Crystal & Symmetry & Case & Functional & Remark & Result \\
\hline
gaseous [BFCl2]2 & - & - & PBE0-D3(BJ) & - & dipole moment 0.46 D; HOMO energy -9.46 eV; theoretical HOMO-LUMO gap 8.24 eV; zero-point energy 49.8 kJ/mol; standard entropy at 298 K 437 J/(mol K); harmonic wavenumber of the strongest infrared band 999 cm-1 \\
cubic NiSi2 & #225 & Si_Ni & r2SCAN & - & relaxation volume (96-site supercell) 9.7 Å³; Bader charge of the antisite Si atom 0.20 e \\
gas-phase silyl group transfer between SiH(CH3)3 and SiH4 producing CH3SiH(CH3)SiH3 and CH4 & - & - & transition-state theory with Eckart tunneling on CCSD(T)//ωB97X-D3(BJ) & not checked against measurements & log10 of the rate constant in cm³ molecule⁻¹ s⁻¹ (100 °C, high-pressure limit) -58.1; log10 of the rate constant in cm³ molecule⁻¹ s⁻¹ (200 °C, high-pressure limit) -48.5; log10 of the rate constant in cm³ molecule⁻¹ s⁻¹ (300 °C, high-pressure limit) -42.2; log10 of the rate constant in cm³ molecule⁻¹ s⁻¹ (400 °C, high-pressure limit) -37.7 \\
isolated neutral Be–Y atom pair & - & lowest electronic state found, classical scattering by the repulsive part of the potential, by centre-of-mass energy & scalar-relativistic ωB97M-V & not checked against measurements & momentum-transfer cross section (at 100 eV) 2.35 Å²; momentum-transfer cross section (at 300 eV) 1.22 Å²; momentum-transfer cross section (at 1000 eV) 0.522 Å²; momentum-transfer cross section (at 3000 eV) 0.204 Å² \\
beta-Si3N4 & P63/m & P on N's site, charge +1, spin 1/2, on the N site with 3 Si at a mean 1.73 Å, about C3h symmetry, nucleus: N with 3 Si at 1.71 to 1.74 Å, 2.99 Å from the atom with the most spin, mean of 6 alike & HSE06 & this charge is never the stable one & net p spin on the atom (in its PAW sphere) 0.007 electrons \\
tBuCOOH adsorbed on α-cristobalite SiO2(101) with 4.9 single silanols per nm² & - & coverage 0.61 per nm², intact & rev-vdW-DF2//r2SCAN+rVV10 & the same calculation in r2SCAN+rVV10 missed its lab check & adsorption energy (negative if bound) -0.98 eV \\
clean TiN(100) surface & - & octylphosphonic acid adsorbed, 1.78 nm² cell & r2SCAN+rVV10 & not checked against measurements; crowded by its periodic images; the adsorbed molecule has all but reacted & molecular adsorption energy (negative if bound) -2.24 eV \\
hexagonal Re & #194 & Ag_Re & RPBE on r2SCAN geometries & not checked against measurements & solution energy (against bulk Ag) 1.85 eV \\
amorphous InGaZnO4 (cooled at 270 K/ps) & - & In atom (neighbours O at 2.02, 2.06, 2.09 and 2.10 Å; nearest metal In at 3.08 Å; 2.66 Å from the defect) at an O vacancy (charge +1; the missing O was bonded to 1 In and 2 Zn; nearest metals Zn at 1.9 Å, Zn at 2.0 Å, In at 2.7 Å, Ga at 3.6 Å and Zn at 3.6 Å) & LAK on r2SCAN geometries & not checked against measurements; a learned potential made the glass; the isotropic part lacks core polarization; this form is never the stable one in HSE06 & isotropic ¹¹⁵In hyperfine coupling 22.2 MHz; principal ¹¹⁵In hyperfine value (smallest in size) 19.4 MHz; principal ¹¹⁵In hyperfine value (middle in size) 20.5 MHz; principal ¹¹⁵In hyperfine value (largest in size) 26.6 MHz \\
β-MoSi2 & P6222 & F on Si's site, in the growth that favours it most, with chemical potentials relative to the elements of -4.11 eV for F and -0.49 eV for Si & r2SCAN with HSE06 band edges + a hydrogenic model with r2SCAN's band mass & an unsure finite-size correction; not checked against measurements & formation energy with Fermi level at valence band top (charge -1) 4.02 eV; formation energy with Fermi level at valence band top (charge -2) 4.03 eV \\
gas-phase dissociative ionization e⁻ + SiH2(NCMe) → SiH(NCMe)⁺ + H + 2 e⁻ & - & NCMe: acetonitrile & PBE0-D3(BJ)//ωB97X-D3(BJ) & not checked against measurements & thermochemical threshold energy at 0 K 9.34 eV \\
isolated slab with 5 metal-atom layers built from bulk non-polar Pbcn ZrO2 in the (111) orientation & - & indexed on a 5.0 × 5.6 × 5.2 Å cell, with 4 H2O taken up on each face per 48 Å² cell & one-shot HSE06 on r2SCAN+rVV10 orbitals and geometries & not checked against measurements; the Pbcn crystal isn't quite a minimum; some molecules are loosely bound and turn easily; sensitive to the arrangement of H & change in ionisation energy from the bare film (from the bulk band edge, mean of both faces) -0.34 eV \\
Pca2₁ HfO2 with 12.5% Al on cation sites, compensated by vacancies on 3.12% of O sites & - & (001) film at 0% biaxial strain, one quasi-random Hf28Al4O62 cell & r2SCAN+rVV10 & a more distorted form of the stress-free polar phase is lower & density 9.649 g/cm³; effective polar phonon frequency 283 cm-1 \\
bare NiSi(010), in the setting Pnma, whose b is the shortest axis & - & Cl atom (in Cl2Sn; bonded to Sn, and to 2 Ni of the surface) of reacted SnCl4 (split into Cl2Sn (on Ni and Si) and 2 × Cl (on Si)), coverage 0.89 per nm² & r2SCAN ΔSCF on r2SCAN+rVV10 geometries & not checked against measurements; the thin slab distorts; the surface is metastable, as it has a lower form; other products may be lower & core-level Cl 2p3/2 binding-energy shift (relative to Cl bonded to Sn in gaseous SnCl4, after adding the adsorbate-free surface's work function) -3.35 eV; initial-state part of the Cl 2p3/2 shift (relative to Cl bonded to Sn in gaseous SnCl4, after adding the adsorbate-free surface's work function) -0.62 eV; final-state (screening) part of the Cl 2p3/2 shift (relative to Cl bonded to Sn in gaseous SnCl4, after adding the adsorbate-free surface's work function) -2.73 eV \\
4H-SiC & P63mc & N on C's site next to interstitial N, 4H polytype, charge +1, spin 1/2, on the quasi-cubic site of C, about Cs symmetry, nucleus: N with 1 C at 1.38 Å and 2 Si at 1.67 to 1.72 Å, part of the defect, 1.38 Å from the atom with the most spin & HSE06 & - & isotropic ¹⁴N hyperfine coupling a -2.41 MHz; axial ¹⁴N hyperfine coupling b (A∥ = a + 2b) 4.35 MHz; quadrupole coupling eQVzz/h of ¹⁴N -3.39 MHz; field-gradient asymmetry η 0.31; net spin on the atom (in its Voronoi cell) 0.069 electrons; net p spin on the atom (in its PAW sphere) 0.038 electrons \\
Hf(OMe)4 adsorbed on bare α-MoO3(010) & - & coverage 0.77 per nm², intact & HSE06-D3//r2SCAN+rVV10 & not checked against measurements; counts from the monomer, though the vapour can be largely dimers & adsorption energy (negative if bound) -0.43 eV \\
monoclinic HfO2 & P21/c & vacancy of O, on the O site with 4 Hf neighbours at a mean 2.20 Å, net spin 1 μB at charge +1 and 0 μB at charge 0, in a metastable form at charge +1 & r2SCAN & such barriers missed their lab check, and real ones can be far lower & classical capture barrier from the configuration-coordinate curves (electron capture at charge +1) 0.14 eV; Marcus capture barrier (electron capture at charge +1) 0.13 eV \\
perovskite-type SrTiO3 & - & (001) film at +1% biaxial strain, space group Ima2, pseudocubic axes a ≤ b & PBEsol & not checked against measurements & lattice constant a 3.932 Å; lattice constant b 3.932 Å; lattice constant c 3.857 Å; volume per formula unit 59.63 Å³; mean bond angle at the anions that join octahedra 169.4 degrees \\
perovskite SrTiO3 supercell of 4 formula units with 1 Ti replaced by Sc and 1 H added interstitially & - & lowest arrangement found, stress-free, space group P1, pseudocubic axes a ≤ b ≤ c & PBEsol on r2SCAN+rVV10 geometries & this method missed its lab check & optical permittivity along a 5.62; optical permittivity along b 5.16; optical permittivity along c 5.28 \\
the reaction Ir(CH3C(O)CHC(CH2)O)(CO)2* → Ir(CO)2* + CH3C(O)CHC(CH2)O* on Al/Ir-terminated IrAl(110) & - & - & harmonic transition-state theory on r2SCAN+rVV10//rev-vdW-DF2 & the same calculation in rev-vdW-DF2 missed its lab check on barriers & log10 of the forward rate constant in s⁻¹ (200 °C) 3.0; log10 of the forward rate constant in s⁻¹ (300 °C) 5.0; log10 of the forward rate constant in s⁻¹ (400 °C) 6.3; log10 of the backward rate constant in s⁻¹ (300 °C, per site at unit coverages) 0.6 \\
adsorbed SiF on Ru(0001) & - & - & RPBE//rev-vdW-DF2 & the same calculation in rev-vdW-DF2 missed its lab check & formation energy (against HF(g), SiH4(g) and H2(g)) -2.37 eV \\
bare CoO(100) & - & reaction Co* + Al(CH3)3(g) → [1 Al in Co's place, with 1 CH3 adsorbed]* + Co(CH3)2(g) at a top Co atom (originally bonded to 5 O), 1.42 nm² cell & HSE06-D3(BJ)//r2SCAN+rVV10 & not checked against measurements & reaction energy of the conversion -0.11 eV \\
gas-phase reaction Rh(acac) + SiH2Cl2 → RhH(SiHCl2)(acac) & - & acac: acetylacetonate & PW6B95-D3(BJ)//ωB97X-D3(BJ) & the same calculation in ωB97M-V missed its lab check on transition metals' reaction enthalpies; a ground state's spin is unsure; the bond is only partly broken in the product & reaction enthalpy at 298 K -210.2 kJ/mol \\
reaction cyclo[C(CH3)CH2CH2CHCH]* → MeCpH* + H* on Rh(211) & - & MeCpH: 1-methylcyclopentadiene & optB88-vdW//rev-vdW-DF2 & the same calculation in rev-vdW-DF2 missed its lab check & activation barrier from the adsorbed reactant 0.28 eV \\
bare Cu(111) surface & - & reaction HfCl4 → HfCl3* + Cl* at a full inhibitor layer of pivalic acid (bound by tBuCOOH → C5H9O2* + ½ H2; 3.4 per nm²), 1.48 nm² cell, gas at 10 Pa & transition-state theory on rev-vdW-DF2//r2SCAN+rVV10 & not checked against measurements; from a constrained structure, not a true saddle; the inhibitors move aside, over an unknown barrier; the top may be a constrained point on the way into the layer; with estimated vibrations & Arrhenius activation energy of the reaction from the adsorbed state (250 °C) 1.34 eV; log10 of the rate constant of the reaction from the adsorbed state in s⁻¹ (250 °C) -0.9; log10 of the reverse rate constant in s⁻¹ (250 °C) -7.0; log10 of the reaction probability per collision (250 °C) -15.5 \\
wurtzite GaN & P63mc & Si on Ga's site next to interstitial H, charge 0, Cs symmetry, local vibrational mode: the 9th highest of 11, in a phonon gap & r2SCAN & - & share of the mode's kinetic energy (on a Ga 1.94 Å from the defect's H) 0.03; angle of the motion from the c axis (for the defect's Si) 45 degrees \\
monoclinic AlAu & #11 & C_i, cell with β = 92° & PBEsol + defect scattering theory & not checked against measurements; may depend on the cell's size & residual resistivity in the dilute limit (averaged over directions) 24.0 μΩ cm per at.% \\
amorphous In-Ga-Zn oxide (In:Ga:Zn = 3:1:2) & - & O atom (bonded to 2 In and 2 Zn; 3.66 Å from the defect) at an O vacancy (charge +2; the missing O was bonded to 1 In, 2 Ga and 1 Zn; nearest metals Zn at 2.0 Å, In at 2.1 Å, Ga at 2.2 Å, Ga at 2.3 Å and In at 3.7 Å) & HSE06 on r2SCAN geometries & such values missed their lab check; a learned potential made the glass; includes a lasting rearrangement of the glass; the sign means little, as η is near 1 & quadrupole coupling C_Q of ¹⁷O 2.44 MHz \\
antipolar orthorhombic Pbca ZrO2 with a gadolinium cation fraction of 6.25% and a compensating oxygen-vacancy concentration of 1.56% of O sites & - & clamped to the polar phase's (111) plane at -3% biaxial strain, in its own lowest orientation, one quasi-random Zr30Gd2O63 cell & LDA & not checked against measurements; 4f levels left out & theoretical band gap (counting any defect levels) 3.59 eV \\
an isolated pair of neutral He and Nb atoms & - & lowest electronic state found, relative to the separate atoms & scalar-relativistic CCSD(T) & not checked against measurements & interaction energy (0.3 Å apart) 744.8 eV; interaction energy (0.35 Å apart) 534.7 eV; interaction energy (0.4 Å apart) 389.4 eV; interaction energy (0.45 Å apart) 286.4 eV; interaction energy (0.5 Å apart) 212.8 eV; interaction energy (0.6 Å apart) 122.2 eV \\
a-HfO2/a-InGa3Zn2O8 stack & - & O atom (bonded to 2 Ga at 1.86 to 1.98 Å and 1 In at 2.22 Å; 2.5 Å from the defect's centre; 2.4 Å into the amorphous InGa3Zn2O8 from the interface) at an O vacancy (charge +2; 2.5 Å into the amorphous InGa3Zn2O8 from the interface) in a stack & HSE06 ΔSCF & atoms' shifts narrowly missed their lab check; one small model of the interface; includes a wider rearrangement of the stack & core-level O 1s binding-energy shift (relative to the same atom without the defect) 0.59 eV \\
pseudomorphic Co on clean TiC(100) & - & 1 monolayer & r2SCAN+rVV10 & - & work function 4.27 eV; shortest distance from the first layer to substrate C 1.87 Å; Bader charge per atom of the first layer 0.07 e; magnitude of the top layer's Hirshfeld spin moment per atom 2.36 μB; top layer's d-band centre relative to the Fermi level -1.65 eV \\